Calculated properties

rev-vdW-DF2//r2SCAN+rVV10 run on Ge(100)-(2×1), with one H on each dimer atom, etch step (*Ge)2(*GeH)GeBr + HCl(g) → (*Ge)2GeBrCl + *GeH2 (HCl breaking the Ge-Ge dimer bond), 1.28 nm² cell (remark: r2SCAN+rVV10 missed its lab check on barriers; a lower path may exist) finished: activation barrier (from the adsorbed state) = 1.37 eV, transition-state energy (relative to the separated reactants) = 1.09 eV, reverse barrier = 1.01 eV
PBEsol ΔSCF on HSE06 geometries run on amorphous Al2O3 on an amorphous InGaZnO4 substrate, Al atom (bonded to 4 O at 1.70 to 1.79 Å; 2.1 Å from the defect's centre; 0.2 Å into the amorphous InGaZnO4 from the interface) at an O vacancy (charge +2; 0.2 Å into the amorphous InGaZnO4 from the interface) in a stack (remark: atoms' shifts narrowly missed their lab check; one small model of the interface; includes a wider rearrangement of the stack; the frozen core made Al's shifts 12% off in test molecules; the band offset between the layers probably has the wrong sign) finished: core-level Al 2p binding-energy shift (relative to the mean line inside the amorphous Al2O3 without the defect) = -0.53 eV, initial-state part of the Al 2p shift (relative to the mean line inside the amorphous Al2O3 without the defect) = -0.41 eV, final-state (screening) part of the Al 2p shift (relative to the mean line inside the amorphous Al2O3 without the defect) = -0.12 eV
HISS run on an O vacancy near the interface of amorphous La2O3 on amorphous HfO2, 5.7 Å into the amorphous La2O3 from interface 1, at a site bonded to 4 La, Fermi level at the VBM of amorphous La2O3, against O2 molecules (remark: one site in one model; the defect moves or rebonds away from this site; not converged with the cell's size; a lower structure may be missing; not checked against measurements) finished: formation energy (charge +2) = -2.82 eV
r2SCAN+rVV10 run on bare Si(100) in the p(2×2) buckled-dimer reconstruction, C atom (in C4H10N; bonded to 2 H, N and C; one of 2 alike) of reacted Ta(NtBu)(NEt2)3 (split into C12H29N3Ta (on Si) and C4H10N (on Si)), adsorbate coverage of 0.42 per nm² (remark: other products may be lower) finished: shortest bond length C-H = 1.09 Å, longest bond length C-H = 1.10 Å, bond length C-N = 1.45 Å, bond length C-C = 1.52 Å, height above the adsorbate-free surface's top heavy atom = 2.6 Å
G0W0 from r2SCAN + r2SCAN relaxation energies run on MgZn7Se8 (F-43m), P on Mg's site, an ordered alloy (remark: the host's gap may be too narrow; not converged with the cell's size; not checked against measurements) finished: transition level above valence band (+1/0) = 1.96 eV, transition level above valence band (0/-1) = 2.38 eV
r²SCAN run on non-crystalline Ga-Zn oxide of metal composition Ga:Zn = 2:1, Ga atom (bonded to 4 O at 1.81 to 1.87 Å) (the highest in coupling of 4 such), quenched sample no. 6, free of defects (remark: such values missed their lab check; a learned potential made the glass) finished: quadrupole coupling C_Q of ⁷¹Ga = -13.1 MHz, field-gradient asymmetry η = 0.59
LAK + Landauer transport run on sulfur substituting for Al at the Σ3 (112)[1-10] symmetric tilt grain boundary in L1₂ Al3Sc, solute coverage 0.61 atoms/nm² (remark: the same calculation in r2SCAN missed its lab check on pure metals' clean boundaries; may not be converged) finished: specific resistance added to the clean boundary's = 0.050 fΩ m², specific resistance = 1.82 fΩ m², mean electron reflection probability = 50.5 %, Landauer conductance per area = 0.2776 ×10¹⁵ S/m²
rev-vdW-DF2 run on one hydrogen atom substituting for silicon in the uppermost plane of the silicon-terminated (112) face of tetragonal MoSi2, H at the side of the vacancy, vacancy formation included (remark: this method missed its lab check on pure metals) finished: substitution energy (H taken from gaseous ½ H2, Si returned to solid Si) = 0.54 eV, segregation energy (from the like site 4.4 Å deep, negative if this site is favored) = -1.84 eV
r²SCAN run on low-density amorphous InGaZnO4 (4.75 g/cm³), Zn atom (bonded to 4 O; 2.43 Å from the defect) at an O vacancy holding one H (charge -1; as H on metal; the missing O was bonded to 2 In, 1 Ga and 1 Zn; nearest metals In at 1.7 Å, Ga at 2.0 Å, In at 2.4 Å, Zn at 2.7 Å and Zn at 3.4 Å) (remark: not checked against measurements; a learned potential made the glass; it may ionize in a larger cell; metals trap two of the electrons, and in HSE06 such forms are almost never as stable as charge +1; without the cell's charged background, about 0.2 eV higher per unit of positive charge; with the core hole its sign may differ) finished: initial-state Zn 1s binding-energy shift (relative to its element's mean in the defect-free film) = 0.01 eV, initial-state Zn 1s binding-energy shift (relative to the same atom without the defect) = 0.15 eV
r2SCAN ΔSCF on r2SCAN+rVV10 geometries run on adsorbate-free Ag(111), surface Ag atom (bonded to H and 9 Ag, and to N of the adsorbate; 0.1 Å above the adsorbate-free surface's top heavy atom) beside the adsorbed product of the step N2H4 → NHNH2* + H* (N2H4 dissociates at a bond to H), adsorbate coverage of 0.87 per nm² (remark: the product may have lower forms) finished: core-level Ag 3d5/2 binding energy (from the Fermi level, calibrated to one measured line) = 368.01 eV, core-level Ag 3d5/2 binding-energy shift (relative to the substrate's own line) = -0.30 eV, initial-state part of the Ag 3d5/2 shift (relative to the substrate's own line) = -0.26 eV, final-state (screening) part of the Ag 3d5/2 shift (relative to the substrate's own line) = -0.04 eV
HISS run on V_O defect in the interface region of Al2O3 on GaN(0001), a-Al2O3/GaN(0001) Ga-face, interface 1, 1.1 Å into the a-Al2O3 (remark: one site in one model; a metastable level in HSE06; includes a wider rearrangement of the stack; a lower structure may be missing; the same calculation in HSE06 missed its lab check) finished: transition level above valence band of GaN (+2/+1) = 3.00 eV
rev-vdW-DF2 run on CH3OH* → CH2OH* + H* on Rh(211) with 1.7 hfac ligands per nm² preadsorbed, 1.78 nm² cell, hfac: hexafluoroacetylacetonate (remark: this method missed its lab check on clean surfaces' barriers; the layer has a lower arrangement that the search missed; the layer rearranges into a higher form than its reference, and a lower one may exist; the search may have missed a lower arrangement of the layer) finished: activation barrier from the adsorbed reactant = 0.56 eV, reverse activation barrier from the separately adsorbed products = 0.64 eV
r²SCAN run on amorphous phase of In-Ga-Zn-O with 1:3:6 cation stoichiometry, Zn atom (bonded to 4 O; 3.25 Å from the defect) at an O vacancy holding one H (charge +1; as H on metal; the missing O was bonded to 3 In and 1 Zn; nearest metals In at 2.2 Å, In at 2.5 Å, Zn at 2.5 Å, In at 2.5 Å and In at 3.0 Å) (remark: such values missed their lab check; a learned potential made the glass) finished: quadrupole coupling C_Q of ⁶⁷Zn = 20.6 MHz, field-gradient asymmetry η = 0.45
ωB97M-V/SMD//B3LYP-D4 run on water attack on the B–O bond of the [BF3–OSiH3]⁻ cluster (BSG model) in aqueous solution, pure water, 3 explicit water molecules added, direct reaction, no adduct formed (remark: this method missed its lab check) finished: Gibbs energy of the reactant complex relative to the separated reactants (25 °C) = 14.0 kJ/mol, Gibbs energy of the transition state relative to the separated reactants (B-O forms and B-O breaks, 25 °C) = 158.0 kJ/mol, Gibbs energy of the product complex relative to the separated reactants (25 °C) = 25.2 kJ/mol
GGA-PBEsol run on zinc-blende ZnO doped with 4.17% Na on the cation sublattice and compensated by 2.08% vacancies on the O sublattice, zero pressure, one Zn46Na2O47 SQS (remark: not checked against measurements) finished: energy relative to the wurtzite phase = 15.7 meV per formula unit
r2SCAN on r2SCAN+rVV10 geometries run on clean (-111) face of HfO2 in the monoclinic phase, surface Hf atom (bonded to 6 O, and to F of the adsorbate; 1.1 Å below the adsorbate-free surface's top heavy atom) beside intact adsorbed ClF3, adsorbate coverage of 0.76 per nm² (remark: at best metastable, as a reacted form is lower) finished: Bader charge of Hf (ground state) = 2.66 e, Bader charge of Hf (with the core hole, counting its charge) = 2.81 e